PBEsol on HSE06 geometries run on m-hafnium oxide, Nb atom occupying a Hf lattice site complexed with an Y atom occupying a Hf lattice site, charge -1, spin 1/2, about C1 symmetry, nucleus: O with 1 Nb at 2.02 Å and 2 Hf at 2.07 to 2.12 Å, 2.02 Å from the atom with the most spin (remark: the sign means little, as η is near 1) finished: ¹⁷O CQ = -1.38 MHz